Simulation summary

Compound & Space group & Case & Method & Remark & Result \\
\hline
SnCa$_2$GeSe$_4$ & P2/m & (001) biaxial strain, ε = -2.25% & AK13 & - & computed energy band gap 1.89 eV \\
RuHCl$_6$ & C2/m & pressure: 2 GPa & PBEsol & - & net magnetization 0.00 μB per atom \\
Sn$_5$SSe$_2$Te$_2$ & R3m & in the Ge$_5$SSe$_2$Te$_2$ lattice & LDA & - & density of states within about 0.2 eV of the Fermi energy 0.125 states/eV per atom \\
GaP & P6$_3$/mmc & - & PET-OMAD-S (machine-learned potential) & - & relative energy vs. the sphalerite-type polymorph 377.6 meV/atom \\
FrLiCdTeSe & C2221 & - & PBEsol & - & incompressibility 22 GPa \\
Ni$_2$Nd$_2$GeSi & P$\bar{6}$m2 & - & PET-OMat-S (machine-learned potential) & - & stiffness matrix element C44 38.22 GPa; VRH Poisson's ratio 0.347; polycrystalline longitudinal elastic wave velocity v$_l$ 4.356 km/s; polycrystalline transverse sound velocity 2.107 km/s; elastic-constant Debye temperature T$_D$ 259.7 K \\
Pd$_7$V & Fm$\bar{3}$m & - & PET-OMat-S (machine-learned potential) & - & mean atomic volume 15.0 Å3/atom \\
NbTa2 & Fd-3m & on the lattice of ZrTa2 & r2SCAN & doubtful & electrical resistivity at 300 K 124.5 uOhm cm \\